Within LAK on r2SCAN geometries, an In atom (bonded to 6 O at 2.08 to 2.54 Å) in InGaZnO$_4$ (amorphous, low density, 4.75 g/cm³) (quenched structure 4, no defects) (remark: such values missed their lab check, which had only other elements; a learned potential made the glass) is found to have a quadrupole coupling C_Q of ¹¹⁵In of -155 MHz.